First-principles data

r2SCAN+rVV10 run on La3Y3Zn3Al2Ga [Imm2] finished: calculated band gap = 0.00 eV
GGA-PBEsol run on FrNa2AsS4 [I-42m] (remark: without LO-TO splitting) finished: highest phonon wavenumber at q = 0 (without LO–TO splitting) = 397 cm^-1